{"compound": "Ruddlesden-Popper Ca2ZrO4", "system": "stress-free", "method": "LDA", "remark": "not checked against measurements", "energy relative to 1 perovskite CaZrO3 + 1 rock-salt CaO [meV per formula unit]": 286.6}